compound	symmetry	functional	density ρ [g/cm^3]	energy above the convex hull of competing phases [meV per atom]	cohesive energy [eV atom⁻¹]
diamminecadmium chloride	Cmm2	r2SCAN+rVV10	2.77	-59	3.24